Ba3Ga3TaSi2O14 in P321, temperature: 300 by Boltzmann equation in PET-MAD, on a structure that the potential relaxed and DFT didn't -> proportion of lattice thermal conductivity due to interband phonon tunnelling at 300 K (Boltzmann transport, machine-learned interatomic potential) 14.42 %, relative contribution of four-phonon processes to the scattering of heat-carrying modes at 300 K, from the Boltzmann transport equation with a machine-learned potential 10.8 %, phonon MFP at 50% of cumulative κ$_L$ at 300 K from the Boltzmann transport equation with an MLIP 37.3 nm, phonon thermal conductivity along a at 300 K from the BTE with MLIP force constants 2.13 W/m·K, lattice thermal conductivity κ$_b$ at 300 K from BTE calculations with an ML potential 2.13 W/m·K, κ$_L$,c(300 K) from MLIP + phonon BTE 3.37 W/m·K
MgBa$_2$Te$_3$ in #62, temperature: 300 by Boltzmann equation in PET-MAD, on a structure that the potential relaxed and DFT didn't -> proportion of lattice thermal conductivity due to interband phonon tunnelling at 300 K (Boltzmann transport, machine-learned interatomic potential) 12.08 %, relative contribution of four-phonon processes to the scattering of heat-carrying modes at 300 K, from the Boltzmann transport equation with a machine-learned potential 10.7 %, phonon MFP at 50% of cumulative κ$_L$ at 300 K from the Boltzmann transport equation with an MLIP 15.2 nm, phonon thermal conductivity along a at 300 K from the BTE with MLIP force constants 1.02 W/m·K, lattice thermal conductivity κ$_b$ at 300 K from BTE calculations with an ML potential 1.48 W/m·K, κ$_L$,c(300 K) from MLIP + phonon BTE 0.78 W/m·K